Simulation summary

HSE06 at r2SCAN's lattice gives a vacancy of C next to interstitial H in 3C-SiC [F-43m] (3C polytype, charge 0, C2v symmetry) an average distance between the defect H atom and 2 neighboring Si atoms of 1.641 Å.